Ba4AsTe2Br (space group R-3m) was studied in r2SCAN+rVV10, where its density ρ equals 4.84 g/cm3, its energy relative to the most stable decomposition products equals 110 meV per atom and its cohesive energy of the solid equals 4.20 eV/atom.

Within DFT (r2SCAN), GeSi2C3 (space group Cmc21) is found to have a theoretical energy band gap of 2.73 eV.